## alpha-SrSiO3 (C2/c), O vacancy, site 8f at 0.22 0.41 0.38
HSE06 results
remark: further charges may be stable
(2+/+) thermodynamic transition level above the valence band edge: 1.64 eV
(2+/+) thermodynamic transition level below the conduction band edge: 4.78 eV
(+/0) thermodynamic transition level above the valence band edge: 2.91 eV
(+/0) thermodynamic transition level below the conduction band edge: 3.51 eV